Simulation summary

Task: estimate the DD-r2SCAN result for Ti on Hf's site in HfSiO4 (I41/amd) (net spin 1 μB at charge +1 and 0 μB at charge 0).
Answer: mass-weighted atomic displacement between the relaxed +1 and 0 charge states 3.40 amu^½ Å and largest shift in atomic position between the relaxed +1 and 0 charge states 0.37 Å